Calculated properties

diffusion of the pair of substitutional P and a vacancy on Ni sites along the coincidence interface of NiAl(110) with Si-terminated 3C-SiC(111), matched at 10:14 surface cells, rotated by 10.9°, SiC strained by 1.4% and -0.6% by r²SCAN (remark: this method missed its lab check; an idealized interface; a path might leave an antisite behind) => E<sub>m</sub> along [1-10] 3.04 eV, lowest-direction migration energy relative to bulk 1.05 eV, migration barrier in the easiest direction minus the bulk's, plus the segregation energy -0.78 eV
monoclinic HfO<sub>2</sub> in #14, carbon–tin defect pair (CO–SnHf), on the O site with 3 Hf neighbours at a mean 2.08 Å, net spin 1 μB at charge +3 and 0 μB at charge +2 by DD-r2SCAN (remark: it has rearranged away from the named sites; one charge is never the lowest (negative U); such values missed their lab check) => E<sub>em</sub>^vert (e⁻ capture, initial q = +3) 2.49 eV, vertical optical ionization energy, electron to the conduction band, initial charge state +2 5.23 eV
clean In<sub>0.5</sub>Ga<sub>0.5</sub>As(110) slab, etch step (*AsH)(*Br)2GaBr → the surface without it + GaBr3(g) (GaBr3 leaving; once the site has reacted with 3 HBr), 1.46 nm² cell by r2SCAN+rVV10 (remark: not checked against measurements; the alloy is an ordered stand-in) => overall reaction energy to the desorbed products 1.71 eV
t-PbZr<sub>0.5</sub>Ti<sub>0.5</sub>O<sub>3</sub>(001) (space group P4mm) between Co-terminated CoAl(001) electrodes in short circuit, 16 cation planes thick, ending in (Zr,Ti)O2 below and PbO above, ordered alloy, CsCl-type CoAl strained to fit the film, abrupt single-domain model, polarized away from the top interface, at the interface that the polarization points away from by r2SCAN+rVV10 (remark: not checked against measurements) => areal number density of film O to electrode Co contacts 6.3 per nm², d<sub>min</sub>(O_film–Co_electrode) 1.80 Å, average O(film)–Co(electrode) contact distance 1.82 Å, areal number density of film Pb to electrode Co contacts 6.3 per nm², d<sub>min</sub>(Pb_film–Co_electrode) 2.49 Å, average Pb(film)–Co(electrode) contact distance 2.49 Å